Mo1 Se3 Te1 Ti1 [P3m1], P-on-Se substitution (P_Se) (site 2 of 3), 1 in every 12 substituted by r2SCAN meta-GGA → density of states within about 0.4 eV of the Fermi level 0.399 states/eV per atom
Bi5 Sb7 [Cm] by MACE-MPA-0 (machine-learned potential) → shear modulus (Hill average) 12.74 GPa, Young's modulus (Hill average) 33.87 GPa, Poisson's ratio (Hill average) 0.329, longitudinal speed of sound in a polycrystal 2.561 km/s, transverse speed of sound in a polycrystal 1.292 km/s, elastic Debye temperature 132.6 K
Sc1 Ti3 [Pmmn], (001) face, d_slab = 15.7 Å by HISS (remark: doubtful: it includes the strain energy of another functional's geometry) → surface energy 1.81 J/m2
Ca1 Cu3 Mg3 [P63/m] by HSE06 hybrid DFT (remark: doubtful: it includes the strain energy of another functional's geometry) → formation energy -0.06 eV/atom
Au1 Ca4 N2 Sn1 [Amm2], (010) face, d_slab = 7.0 Å by HSE06 hybrid DFT → density of states within about 0.2 eV of the Fermi level 0.254 states/eV per atom
Ag3 Cu1 Nb4 O12 [P1] by r2SCAN meta-GGA → mean electron effective mass 0.68 m_e
Ti8CuNi2Pt [I4/mmm] by BEEF-vdW → volume 15.3 Å³/atom
Pd1 S1 Sn1 [Pca21], neutral S-on-Pd antisite (S_Pd), vs. pure elements, 24 atoms/cell by DFT (PBEsol) → formation energy 1.29 eV
Ge2 Mo1 V1 Zr1 [Pmc21] by HSE06 hybrid DFT → bulk modulus 175 GPa
Cd2 Pb6 S1 Se6 Te1 [I4mm] by PET-OMAD-S (machine-learned potential) → highest zone-centre vibration of the computed cell 175.6 cm⁻¹
Ag1 Cu1 In1 Sc1 [F-43m] by HSE06 hybrid DFT (remark: doubtful: it includes the strain energy of another functional's geometry) → formation energy -0.35 eV/atom
Al1 Ge1 Te3, Ga-on-Ge substitution (Ga_Ge) in a sheet, 1 in every 4 substituted by DFT-LDA → density of states within about 0.4 eV of the Fermi level 0.402 states/eV per atom